DFT results

hexagonal La2O3, Zr_La–V_O pair, charge 0, spin 1/2, on the O site with 4 La at a mean 2.39 Å, about Cs symmetry, nucleus: La with 7 O at 2.36 to 2.69 Å, 3.99 Å from the atom with the most spin, mean of 2 alike; HSE06 (remark: hardly checked against measurements for such a metal; this charge is never the stable one; the orbital term is left out, and may be large; the isotropic part lacks core polarization); isotropic ¹³⁹La hyperfine coupling a 8.80 MHz; axial ¹³⁹La hyperfine coupling b (A∥ = a + 2b) 0.45 MHz